Computed values

hexagonal B3Ba7BrO13Si in P63mc by HSE06 → calculated smallest direct band-gap energy Eg,dir 6.02 eV, calculated fundamental gap including spin–orbit effects 6.01 eV
monoclinic C13H16O in Cc by HSE06 → calculated smallest direct band-gap energy Eg,dir 5.26 eV, calculated fundamental gap including spin–orbit effects 5.02 eV